DFT results

With DFT-r2SCAN, we obtain for hexagonal Zr6FeTe2 [No. 189] a ρ_calc of 7.42 g/cm³, an energy relative to the most stable decomposition products of -7 meV atom⁻¹, a cohesive energy of 5.36 eV atom⁻¹ and a D(E_F) of 0.58 per eV per atom.

Calculations on orthorhombic Cs3CoFeO5 [No. 36] with r2SCAN+U yield a ρ_calc of 4.61 g/cm³ and an energy relative to the most stable decomposition products of 39 meV atom⁻¹.

Calculations on tetragonal NaRhAs [No. 129] with DFT-r2SCAN yield a ρ_calc of 5.87 g/cm³, an energy relative to the most stable decomposition products of -11 meV atom⁻¹, a cohesive energy of 3.72 eV atom⁻¹ and a D(E_F) of 0.67 per eV per atom.

With DFT-r2SCAN, we obtain for SrTiTeO6 [P312] a ρ_calc of 4.76 g/cm³, an energy relative to the most stable decomposition products of -39 meV atom⁻¹ and a cohesive energy of 5.32 eV atom⁻¹.